Calculated properties

compound  space group  system  theory  remark  total spin moment per cell [Bohr magnetons]  highest spin moment of any atom [Bohr magnetons]
TiRu2NbO8  Cmmm  neutral H interstitial, 24-atom cell  DFT-HSE06  -  5  0.940
SnGe<sub>2</sub>Si<sub>3</sub>N<sub>8</sub>  Pm  aluminum substituting for silicon (Al<sub>Si</sub>) (site 2 of 3), substitution level 1/9  PBEsol+D3(BJ)  doubtful: the moment doesn't fit the electron count, so bands are partly filled on this k-mesh  0.747  0.136